Crystal, Case, Method, Minimum O-W distance between adsorbate O and surface W [Å]
SiMe3(OMe) adsorbed on bare W(110), "coverage 0.88 per nm², intact", rev-vdW-DF2, 2.32